{"formula": "monoclinic hafnia", "sg": "P21/c, no. 14", "case": "vanadium-on-hafnium substitution, M_tot = 2 μ_B at q = -1, M_tot = 3 μ_B at q = -2", "xc": "HISS", "remark": "the host also self-traps holes; such values missed their lab check", "vertical photoluminescence energy for hole capture at charge -2 [eV]": 3.93, "E_opt (vertical), hole photoionization to the valence band from charge -1 [eV]": 6.32}